Computed values

SnBaO2S in P4/mmm, (001) surface plane
functional: r2SCAN+rVV10
remark: perhaps lowered by a distortion
surface energy γ: 0.53 J m-2

SnAuPt2Sc3Sb2 in P3m1, (01-11) surface plane
functional: r²SCAN
remark: may be polar
surface energy γ: 1.50 J m-2

MgAl4Ti5N10 in P3m1, (0001) surface
functional: r²SCAN
surface energy γ: 2.18 J m-2

ZnAg4Ba in P-6m2, (30-31) surface plane
functional: r²SCAN
surface energy γ: 0.76 J m-2

GaZnBO4 in R3, (10-11) surface plane
functional: r²SCAN
surface energy γ: 1.11 J m-2

CuB3SeS3 in C2/m, (100) surface plane
functional: r²SCAN
remark: may be polar
surface energy γ: 0.59 J m-2

Sn3Ge in P-4m2, (110) surface plane
functional: r²SCAN
surface energy γ: 0.68 J m-2

CsAsTe in P-42_1c, (112) surface plane
functional: r2SCAN+rVV10
surface energy γ: 0.23 J m-2

BeMoSi in Fdd2, (012) surface plane
functional: PBEsol
surface energy γ: 2.40 J m-2

Mn3CaO4 in Pm-3m, (100) surface plane
functional: r2SCAN+U
surface energy γ: 0.75 J m-2

Sn3AsTe2 in P-3m1, (01-11) surface plane
functional: PBEsol
surface energy γ: 0.36 J m-2

Sb2O6S in C2/c, (10-1) surface plane
functional: r²SCAN
surface energy γ: 0.18 J m-2

Y2Ca2NaAsS4 in C2/m, (31-2) surface plane
functional: r2SCAN+rVV10
surface energy γ: 0.67 J m-2

orthorhombic AgSCN in Pnnm, (101) surface
functional: r²SCAN
surface energy γ: 0.10 J m-2

SnCo8 in I4/mmm, (301) surface plane
functional: r²SCAN
surface energy γ: 1.82 J m-2

V2Hg3O6 in P-1, (01-1) surface plane
functional: r²SCAN
surface energy γ: 0.29 J m-2